DFT results

compound	space group	case	method	remark	result
TaNb2Si3Ge3	C2	-	DFT-PBEsol	-	electronic DOS in a window of about ±0.2 eV centered on the Fermi energy 0.399 states/eV per atom
Au2AgSb	P4/mmm	-	DFT (LDA)	-	electronic DOS in a window of about ±0.2 eV centered on the Fermi energy 0.319 states/eV per atom; average Fermi velocity 10.02 10⁵ m/s
IrMn7	Fm-3m	-	DFT-PBEsol	doubtful	electronic DOS in a window of about ±0.2 eV centered on the Fermi energy 1.398 states/eV per atom; DOS spin polarization near EF 5.92 %; maximum site-projected spin moment 1.621 μB
V6WMn	Cmmm	-	DFT-r2SCAN	-	electronic DOS in a window of about ±0.2 eV centered on the Fermi energy 1.109 states/eV per atom
Ta2Mo3C2N3	P3m1	-	DFT-r2SCAN	-	electronic DOS in a window of about ±0.2 eV centered on the Fermi energy 0.191 states/eV per atom
Ta3Ti2W3	Immm	+1.6% uniaxial strain along [001], other dimensions held	OFR2	-	electronic DOS in a window of about ±0.2 eV centered on the Fermi energy 1.043 states/eV per atom
nickel germanide	C2/m	+1.5% biaxial strain in the (001) plane	DFT-r2SCAN	-	electronic DOS in a window of about ±0.2 eV centered on the Fermi energy 0.378 states/eV per atom; strain energy 4.739 meV per atom; half-trace of the in-plane stress tensor (compression negative) 3.770 GPa
Nb3Pd	Pm-3n	-	DFT-r2SCAN	-	electronic DOS in a window of about ±0.2 eV centered on the Fermi energy 1.116 states/eV per atom; Voigt–Reuss–Hill shear modulus 75.93 GPa; VRH Young's modulus 201.6 GPa; elastic constant C11 355.6 GPa; elastic constant C12 114.8 GPa; elastic constant C44 55.28 GPa
Fe5Co4Ni	P4/m	+1.5% shear strain between [100] and [001]	DFT-PBEsol	-	electronic DOS in a window of about ±0.2 eV centered on the Fermi energy 0.981 states/eV per atom; DOS spin polarization near EF -69.73 %; maximum site-projected spin moment 2.688 μB; strain energy 1.098 meV per atom; stress in shear 2.136 GPa
RuNiCo6	Pmm2	-	DFT-r2SCAN	-	electronic DOS in a window of about ±0.2 eV centered on the Fermi energy 0.851 states/eV per atom; DOS spin polarization near EF -49.89 %; maximum site-projected spin moment 1.870 μB
Hf2Zr6ON	Fm-3m	+0.5% uniaxial strain along [110]	TM	-	electronic DOS in a window of about ±0.2 eV centered on the Fermi energy 0.803 states/eV per atom
MnCu4Hg5	P4/mmm	+1.2% biaxial strain in the (001) plane	vdW-DF2	-	electronic DOS in a window of about ±0.2 eV centered on the Fermi energy 0.367 states/eV per atom; DOS spin polarization near EF -26.20 %; maximum site-projected spin moment 3.888 μB
BaIrSiO6	P312	+2.25% shear strain between [0001] and [11-20]	DFT (LDA)	-	electronic DOS in a window of about ±0.2 eV centered on the Fermi energy 0.761 states/eV per atom; DOS spin polarization near EF 14.77 %; maximum site-projected spin moment 0.346 μB
La2Ni4Sb2CN	C2/m	+1.5% uniaxial strain along [010], other dimensions held	DFT-r2SCAN	-	electronic DOS in a window of about ±0.2 eV centered on the Fermi energy 0.686 states/eV per atom; strain energy 2.126 meV per atom; applied uniaxial stress (σ > 0 for tension) 2.672 GPa
Sc3Fe2Cu	P4/mmm	-	MS-PBEl	-	electronic DOS in a window of about ±0.2 eV centered on the Fermi energy 0.501 states/eV per atom
copper indium oxide	C2	on the lattice of CuGaO2	WC	-	electronic DOS in a window of about ±0.2 eV centered on the Fermi energy 0.168 states/eV per atom
CoNi4Cu3	P2/m	+2% biaxial strain in the (001) plane	DFT-HSE06	-	electronic DOS in a window of about ±0.2 eV centered on the Fermi energy 0.280 states/eV per atom; DOS spin polarization near EF -19.51 %; maximum site-projected spin moment 2.252 μB
La4PdAg3	Pmm2	-1.5% biaxial strain in the (001) plane	BLYP	-	electronic DOS in a window of about ±0.2 eV centered on the Fermi energy 1.008 states/eV per atom
HfNiAgAl	F-43m	-	DFT (LDA)	-	electronic DOS in a window of about ±0.2 eV centered on the Fermi energy 0.444 states/eV per atom; average Fermi velocity 3.122 10⁵ m/s
La2Ir4GeSn3	P-4m2	-	DFT-r2SCAN	-	electronic DOS in a window of about ±0.2 eV centered on the Fermi energy 0.540 states/eV per atom
Ti2NbVSi4	Pmmm	-	DFT (LDA)	-	electronic DOS in a window of about ±0.2 eV centered on the Fermi energy 0.557 states/eV per atom
AgSc2CSn	P4/mmm	-	BEEF-vdW	-	electronic DOS in a window of about ±0.2 eV centered on the Fermi energy 0.410 states/eV per atom; Voigt–Reuss–Hill shear modulus 53.11 GPa; VRH Young's modulus 133.3 GPa; elastic constant C11 192.2 GPa; elastic constant C12 46.49 GPa; elastic constant C13 49.25 GPa
Sc2InTe	P6_3/mmc	-	DFT-PBEsol	-	electronic DOS in a window of about ±0.2 eV centered on the Fermi energy 0.672 states/eV per atom; Voigt–Reuss–Hill shear modulus 30.75 GPa; VRH Young's modulus 79.71 GPa; elastic constant C11 87.55 GPa; elastic constant C12 42.22 GPa; elastic constant C13 58.92 GPa
Ag5NiSn2	R3m	-	DFT-r2SCAN	-	electronic DOS in a window of about ±0.2 eV centered on the Fermi energy 0.342 states/eV per atom
LaMnPdSb2	P4/nmm	-	DFT-r2SCAN	-	electronic DOS in a window of about ±0.2 eV centered on the Fermi energy 0.353 states/eV per atom; DOS spin polarization near EF 34.58 %; maximum site-projected spin moment 3.792 μB
Mo3Co4Sn2	P-3m1	+2.25% shear strain between [1-100] and [0001]	WC	-	electronic DOS in a window of about ±0.2 eV centered on the Fermi energy 1.147 states/eV per atom; DOS spin polarization near EF -30.07 %; maximum site-projected spin moment 1.343 μB
Zr3AlN	Cmcm	+1% uniaxial strain along [010]	r2SCAN-L	-	electronic DOS in a window of about ±0.2 eV centered on the Fermi energy 0.579 states/eV per atom
Rh2CuAl	P2/m	on the lattice of Ni2CuAl	DFT-r2SCAN	-	electronic DOS in a window of about ±0.2 eV centered on the Fermi energy 0.456 states/eV per atom
RuCu5	P4/mmm	-	DFT-r2SCAN	-	electronic DOS in a window of about ±0.2 eV centered on the Fermi energy 0.590 states/eV per atom
B2 RhIn	-	+0.5% uniaxial strain along [111]	MS-B86bl	-	electronic DOS in a window of about ±0.2 eV centered on the Fermi energy 0.604 states/eV per atom; average Fermi velocity 3.702 10⁵ m/s; strain energy 0.224 meV per atom; applied uniaxial stress (σ > 0 for tension) 1.014 GPa
ZrScRu7	Cm	on the lattice of ZrScFe7	DFT-PBEsol	-	electronic DOS in a window of about ±0.2 eV centered on the Fermi energy 1.054 states/eV per atom
ZrTaPt8	Cmmm	-	DFT (LDA)	doubtful: the k-mesh, or the interpolation on it, may be too coarse	electronic DOS in a window of about ±0.2 eV centered on the Fermi energy 1.179 states/eV per atom